DFT results

DFT (r2SCAN) gives NiZn4 (#87) a volume of 12.8 Å3/atom.

DFT (r2SCAN) predicts that HfTi4Rh5 (#123) has a formation energy from the elements of -0.80 eV per atom.

hybrid DFT (HSE06) gives Cs6H4S (#63) a calculated bandgap of 3.35 eV.

DFT (r2SCAN) gives LaRuSn2 (#11) a mean net atomic charge of La from Bader analysis of 1.50 e, a mean net atomic charge of Ru from Bader analysis of -0.97 e and a mean net atomic charge of Sn from Bader analysis of -0.27 e.